DFT results

| Compound | Space group | Theory | Remark | Result |
|---|---|---|---|---|
| Mn2Zn5 | C2/c, no. 15 | r2SCAN | - | ρλ product along the least favorable axis 24.5 ×10⁻¹⁶ Ω m² |
| Cs3LaCe2Te6 | C2/m, no. 12 | r2SCAN+rVV10 | - | average QTAIM charge of Cs 0.76 e; average QTAIM charge of La 1.77 e; average QTAIM charge of Ce 1.73 e; average QTAIM charge of Te -1.25 e |
| Pr2Co12P7 | P-6, no. 174 | r2SCAN | metallic, and in good metals electrons carry most of the heat | K/μ 1.81; P-wave velocity V_P 6.48 km s⁻¹; transverse speed of sound 3.65 km s⁻¹; average acoustic velocity 4.06 km s⁻¹; Debye temperature θ_D 523 K; minimum lattice thermal conductivity κ_min 1.4 W m⁻¹ K⁻¹ |
| Na2NdSmS4 | P2/m | r2SCAN | - | nearest-neighbour bond length d(Sm–S) 2.81 Å; nearest-neighbour bond length d(Nd–S) 2.84 Å; nearest-neighbour bond length d(Na–S) 2.94 Å |
| ZnTa2O6 | P321, no. 150 | r2SCAN | - | G-modulus 101 GPa; Young's modulus E 263 GPa; negative ratio of transverse to axial strain 0.30; density 8.69 g/cm³; bulk modulus 219 GPa; universal anisotropy 0.16 |
| Ta4NbRu5 | P4/mmm, no. 123 | r2SCAN | - | ρλ product along the least favorable axis 16.1 ×10⁻¹⁶ Ω m²; degree of spin polarization of the current 10 % |
| ZnGa3Al2 | P-1, no. 2 | r2SCAN | - | imaginary part of the interband dielectric function at 3 eV 8.2; imaginary part of the interband dielectric function at 5 eV 1.4 |
| La2Ni2In | P4/mbm, no. 127 | r2SCAN | - | Fermi-level density of states 0.68 per eV per atom |
| CaAg4Au | F-43m | r2SCAN | - | small-sphere absorption in water over the 400–700 nm range 34 μm²/μm³; small-sphere absorption in water over the 700–1350 nm range 3.7 μm²/μm³ |
| LaIrF6 | P-31c, no. 163 | r2SCAN | - | ΔH_f -2.93 eV/atom |
| Ca3Au8Sb3 | C2/m, no. 12 | r2SCAN | - | number of electrons in occupied 5d states per Au atom 9.8; occupied Au 5d band center relative to the Fermi level -4.65 eV; number of electrons in occupied 5s states per Sb atom 1.8; occupied Sb 5s band center relative to the Fermi level -9.77 eV; number of electrons in occupied 5p states per Sb atom 4.0; occupied Sb 5p band center relative to the Fermi level -3.60 eV |
| Sc4Ni2PtZn | R-3m, no. 166 | r2SCAN | - | net magnetization 0.00 μ_B/atom |
| La2PdCu3Sb4 | P-4m2, no. 115 | r2SCAN | - | ρλ product along the least favorable axis 101 ×10⁻¹⁶ Ω m² |
| NiPt3Cu2 | P4/mmm, no. 123 | r2SCAN | - | N(E_F) including spin-orbit coupling 0.75 per eV per atom; E_coh (SOC) 4.77 eV/atom |
| LiNiN | Pmc21, no. 26 | r2SCAN shifted to the HSE06 gap | - | calculated E_onset − E_g 0.27 eV; photon energy at which the direct absorption coefficient reaches 10 μm⁻¹ 2.51 eV; direct absorption coefficient at 589 nm 0.00 per μm; theoretical maximum power conversion efficiency of a 0.5 μm thick solar cell from direct absorption 11.5 % |
| Sr2Pd4CuGe3 | P-4m2, no. 115 | r2SCAN | - | unscreened intraband plasma energy 4.79 eV; smallest principal Drude plasma energy ħω_p 3.60 eV; position of the lowest plasmon resonance 12.73 eV; Q_LSP (−ε′/ε″) at 633 nm 0.81; percentage of solar radiation absorbed by an opaque slab 35 %; T_lum (film thickness 10 nm) 43 % |
| Rb3Tl2Cl3F2 | I4/mmm, no. 139 | r2SCAN with spin–orbit coupling | - | valence-band spin splitting 0.00 meV; valence-band spin-splitting constant 0.00 eV Å; magnitude of the conduction-band spin splitting 0.00 meV; CB spin-splitting coefficient α 0.00 eV Å |
| Zr6CoCu | I4/mmm, no. 139 | r2SCAN | - | imaginary part of the interband dielectric function at 0.5 eV 92; imaginary part of the interband dielectric function at 0.75 eV 72; imaginary part of the interband dielectric function at 1 eV 55; imaginary part of the interband dielectric function at 1.25 eV 39; imaginary part of the interband dielectric function at 1.5 eV 30; imaginary part of the interband dielectric function at 2 eV 22 |
| K2CeCoO4 | I-4, no. 82 | HSE06 | - | calculated minimum vertical gap between the valence and conduction bands 2.84 eV |
| Ti2Ni4Zn3 | C2/m | r2SCAN | metallic, and in good metals electrons carry most of the heat | K/μ 2.80; P-wave velocity V_P 5.59 km s⁻¹; transverse speed of sound 2.75 km s⁻¹; average acoustic velocity 3.09 km s⁻¹; Debye temperature θ_D 397 K; minimum lattice thermal conductivity κ_min 1.2 W m⁻¹ K⁻¹ |
| Li2HfTiRh2Sn2 | P-4m2, no. 115 | r2SCAN | - | ΔH_f -0.74 eV/atom |
| Cu6IO8Br | Fm-3m | r2SCAN | - | number of electrons in occupied 3d states per Cu atom 9.2; centroid of the occupied Cu 3d PDOS (E_VBM = 0) -2.73 eV; number of electrons in occupied 5p states per I atom 2.4; centroid of the occupied I 5p PDOS (E_VBM = 0) -6.60 eV; number of electrons in occupied 4p states per Br atom 5.7; centroid of the occupied Br 4p PDOS (E_VBM = 0) -2.36 eV |
| Hf6NiBi2 | P-62m, no. 189 | r2SCAN | - | bulk modulus B_0 121 GPa |
| Sr2Pd3PtSi4 | P-4m2, no. 115 | r2SCAN | - | electric field gradient V_zz at Sr 1.25 ×10²¹ V/m²; EFG asymmetry (Sr) 0.52; absolute value of the nuclear quadrupole coupling constant of strontium 9.18 MHz; highest-frequency Sr NQR line 1.50 MHz |